First-principles data

## amorphous InGaZnO₄, O atom (bonded to 1 In, 1 Ga and 1 Zn; to 1 In, 1 Ga and 2 Zn without the defect; 3.11 Å from the defect) at interstitial H (charge -1; as a hydroxyl; nearest metals Zn at 2.2 Å, Zn at 2.4 Å, In at 2.8 Å, Ga at 2.9 Å and Zn at 3.1 Å)
DFT-r2SCAN results
remark: not checked against measurements; a learned potential made the glass; metals trap two of the electrons, and in HSE06 such forms are almost never as stable as charge +1; includes a lasting rearrangement of the glass; without the cell's charged background, about 0.2 eV higher per unit of positive charge; with the core hole its sign may differ
initial-state O 1s binding energy relative to the average for oxygen in the defect-free film: -0.62 eV
initial-state ΔBE(O 1s) vs. the same atom without the defect: -1.19 eV